Simulation summary

With r2SCAN-D4/SMD//B3LYP-D4 with no outer waters, we obtain for the aqueous conversion of [ReO3(HO2)(H2O2)(H2O)] (distorted octahedral, singlet, ligand bound by 1 O and 1 OH, protonated at O ×2 and coordinated O) to [ReO2(HO2)(O2)] (trigonal bipyramidal, singlet, ligand bound by 3 O, protonated at O) (balanced by liquid water; ligand, in any protonation state: peroxide) (remark: not checked against measurements) a ΔG°(25 °C) of -19.8 kJ/mol. With LC-ωPBE-D3(BJ)/SMD//B3LYP-D4 with no outer waters, we obtain for the aqueous conversion of [Ni(OH)2(H2O)4] (octahedral, triplet) to [Ni(OH)2(H2O)2] (square planar, triplet) (H₂O(l) used to balance the equation) (remark: not checked against measurements) a ΔG°(25 °C) of -2.6 kJ/mol. Calculations on the aqueous conversion of [Ge(C6H6O7)(OH)2(H2O)] (trigonal bipyramidal, singlet, ligand bound by 1 alcohol O and 1 carboxyl O, protonated at carboxyl O ×2) to [Ge(C6H6O7)(OH)2] (tetrahedral, singlet, ligand bound by 1 alcohol O and 1 carboxyl O, protonated at carboxyl O ×2) (balanced by liquid water; ligand, in any protonation state: citrate) with PBE0-D3(BJ)/SMD//B3LYP-D4 with no outer waters (remark: not checked against measurements) yield a ΔG°(25 °C) of 1.9 kJ/mol. With ωB97M-V/SMD//B3LYP-D4 with no outer waters, we obtain for the aqueous conversion of [BOF(OH)2]²⁻ (tetrahedral, singlet) to [BO2F]²⁻ (trigonal planar, singlet) (H₂O(l) used to balance the equation) (remark: not checked against measurements) a ΔG°(25 °C) of 1.6 kJ/mol.